| Compound | Space group | System | Functional | Work function [eV] |
|---|---|---|---|---|
| VW2Ga2B4 | Immm | (010) surface | r2SCAN | 3.99 |